- (101̄0)-oriented cadmium monosulfide surface [P6₃mc], CdS-terminated, with CdS beneath: r2SCAN+rVV10 surface energy 0.85 J/m2
- NaSmTe2 [R-3m], neutral Te vacancy, Te-rich: r2SCAN+rVV10 ΔEf without atomic relaxation 4.28 eV
- Hf3GeO8 [I-42m]: r2SCAN computed minimum direct band gap 5.39 eV, computed E_gap with SO coupling 5.18 eV
- (100)-oriented Cu₂MnAl Heusler alloy surface [Fm3̄m], terminated by 2 Cu, with MnAl beneath and, on the other side, MnAl-terminated, with 2 Cu beneath: r2SCAN γ_avg 1.86 J/m2, directionally averaged mean tensile surface stress f 2.8 N/m
- corundum (aluminum(III) oxide), (Zn_Al–Hf_Al) defect complex: r2SCAN E(2+/+) - E_VBM -0.24 eV, E(+/0) - E_VBM 0.16 eV, E(0/-) - E_VBM 6.50 eV
- 2H-moly disulfide, (Nb_Mo–C_S) defect complex: HSE06 (remark: shallow levels aren't counted) upper limit of the stable charge-state range -1 e, lowest charge at which the defect is stable -2 e
- Sr2FeMoO6 [I4/m], (001) surface, ending in half a plane of Sr2O2 over FeMoO4: r2SCAN local magnetic moment of the topmost Fe atoms 3.45 Bohr magnetons
- C54-titanium disilicide, neutral point defect Va_Ti, Ti-rich: r2SCAN ΔEf without atomic relaxation 4.29 eV, ΔM_net 0.0 Bohr magnetons
- Hf3Al3N [Fd-3m], dilute Co solute: r2SCAN (remark: it replaces Al; with a chemical potential of -0.55 eV for the replaced atom) solution enthalpy referenced to the pure solute element -1.52 eV
- InAl₇N₈ [Cm], point defect Ni_In: HSE06 E_ZPL (electron capture, initial charge 0) 2.28 eV, E_rel (e⁻ capture at q = 0) 0.63 eV, average phonon energy for electron capture in charge state 0 88 meV, HR factor S, lower limit (e⁻ capture, charge state 0) 7.2, classical electron capture barrier ΔEb (initial charge 0) 1.08 eV, photoluminescence peak energy for radiative recombination of a conduction-band electron with the defect in charge state 0 1.65 eV
- CaLaCo₄B₄ [P4/mmm], dilute point defect O_B: r2SCAN (remark: with a chemical potential of -0.79 eV for the replaced atom) solution enthalpy referenced to the pure solute element -1.74 eV
- MnS2 [Pnnm], (010) surface, ending in S over Mn: r2SCAN scalar surface stress ½ Tr f (positive if tensile) 0.9 N/m
- MnCN2 [R-3m], (11-20) surface, ending in MnCN2 over MnCN2: r2SCAN local magnetic moment of the topmost Mn atoms 3.89 Bohr magnetons
- (001)-oriented MgPt₅Ge surface [P4/mmm], terminated by half a plane of Ge, with 2 Pt beneath: r2SCAN surface energy 1.48 J/m2
- (100)-oriented SrGd₂O₄ surface [Pnma], terminated by half a plane of Sr, with O, O and Gd beneath: r2SCAN depth of empty surface states below the conduction band minimum 1.07 eV, scalar surface stress ½ Tr f (positive if tensile) -0.4 N/m
- hexagonal boron nitride, Cᵢ migration, 2- charge state: HSE06 (remark: this method missed its lab check) migration energy barrier Em within the (0 0 1) plane 1.02 eV
- Cu2HfTe2S [C2/m], Tm substitutional on Cu, Wyckoff site 4i, x = 0.05, y = 0, z = 0.14: HSE06 (remark: 4f levels left out) E(2+/+) - E_VBM 0.29 eV, E_CBM - E(2+/+) 0.11 eV, E(+/0) - E_VBM 0.38 eV, E_CBM - E(+/0) 0.03 eV
- Y4Al2O9 [P21/c], interstitial O, in the growth that favours it most: r2SCAN with HSE06 band edges formation energy ΔEf with the Fermi level at the center of the bandgap 0.63 eV
- Ba₅ScTi₄O₁₅ [Cm], neutral point defect Va_Ba, site 2a at 0 0 0, Ba-rich: r2SCAN ΔEf without atomic relaxation 10.38 eV, ΔM_net 0.7 Bohr magnetons
- WO(P₂O₇) [C2/m], point defect Sb_W: r2SCAN+rVV10 with HSE06 band edges full width at half maximum of the emission band at 300 K for hole capture at charge -1 0.72 eV
- (110)-oriented La₃Se₄ surface [I4̄3d], terminated by half a plane of La, with Se beneath: r2SCAN+rVV10 work function 2.57 eV
- KTbS₂ [R3̄m], point defect P_S: HSE06 (remark: further charges may be stable; 4f levels left out) E(3+/+) - E_VBM 0.71 eV, E_CBM - E(3+/+) 2.48 eV, E(+/0) - E_VBM 1.12 eV, E_CBM - E(+/0) 2.08 eV, E(0/-) - E_VBM 1.29 eV, E_CBM - E(0/-) 1.91 eV
- Sr₄RhTaO₈ [Cmmm]: r2SCAN with HSE06 band edges n-type doping limit (E_CBM − EF) 1.37 eV
- zinc-blende indium monoarsenide, point defect Mo_In, in the growth that favours it most: r2SCAN+rVV10 with HSE06 band edges (remark: further charges may be stable) charge-state +3 formation energy (EF at the VB maximum) 2.56 eV, charge-state +2 formation energy (EF at the VB maximum) 2.09 eV, charge-state +1 formation energy (EF at the VB maximum) 1.64 eV